DFT results

1. cubic MnAl in Pm-3m, Re_Al center, 1 in 16: vdW-DF-cx (remark: doubtful: it includes the strain energy of another functional's geometry) energy of substitution 1.04 eV